Calculated properties

We ran DFT (r2SCAN) on SrCu2SiS3Se in P1 and found that its incompressibility is 45 GPa.
We ran DFT (r2SCAN) on PbSi₄O₉ in No. 5 (remark: doubtful) and found that its m_e* is 1.34 m_e.
We ran DFT (PBEsol) on In2O3 in Pbcn (-0.75% uniaxial strain along [010]) and found that its lowest zone-center optical phonon frequency (negative if imaginary) is 91.76 cm⁻¹.
When ordered K₀.₅Rb₁.₅Se₀.₅Te₀.₅ in No. 160 is calculated with DFT (r2SCAN), the E_f is -1.23 eV per atom.
When WCu5 in R32 is calculated with vdW-DF-cx, the magnetic moment per atom is 0.00 Bohr magnetons per atom.
We ran hybrid DFT (HSE06) on NiAs-type ScTe in P63/mmc (+2% uniaxial strain along [1-100]) (remark: without LO-TO splitting) and found that its highest phonon wavenumber at q = 0 (without LO–TO splitting) is 209 cm⁻¹.
We ran hybrid DFT (HSE06) on NaLa2TaO6 in P21/c (-2.4% biaxial strain in the (010) plane) and found that its cell volume per atom is 13.5 Å^3/atom.
We ran PET-OMat-S (machine-learned potential) on CaLuZn₄ in No. 216 and found that its VRH shear modulus G is 29.59 GPa, its modulus of elasticity (Hill average) is 75.98 GPa, its C11 is 91.72 GPa, its C12 is 42.04 GPa, its C44 is 33.26 GPa and its Poisson's ratio (Voigt–Reuss–Hill average) is 0.284.
When Cd2HgSeTe2 in P1 is calculated with r2SCAN+D3(BJ), the cell volume per atom is 32.5 Å^3/atom.
We ran rSCAN on CuAg₃ in No. 187 and found that its mean density of states in a window of roughly ±0.2 eV centred on E_F is 0.279 states/eV per atom.
When MgAl2O4 in Cmcm (+2.25% uniaxial strain along [100]) is calculated with PET-OMAD-S (machine-learned potential), the energy relative to the unstrained structure is 5.804 meV atom⁻¹ and the axial stress under uniaxial loading (tensile positive) is 9.449 GPa.
We ran DFT (PBEsol) on Fe₃AlNi₂ in No. 156 (remark: doubtful) and found that its C13 is 92.69 GPa, its C33 is 405.8 GPa, its C44 is 97.03 GPa, its maximum site-projected spin moment is 1.570 μB, its Poisson's ratio (Voigt–Reuss–Hill average) is 0.253 and its aggregate compressional wave velocity V_P is 6.561 km/s.